r2SCAN+rVV10 predicts that monoclinic (P21/c) Hf0.5Zr0.5O2 with Lu on 18.8% of the cation sites and compensating vacancies on 4.69% of the O sites (stress-free, one quasi-random Hf13Zr13Lu6O61 cell) (remark: the monoclinic phase is strongly distorted) has an average QTAIM atomic charge of Lu of 2.21 e, an average QTAIM atomic charge of Hf of 2.71 e, an average QTAIM atomic charge of Zr of 2.67 e and an average QTAIM atomic charge of O of -1.36 e.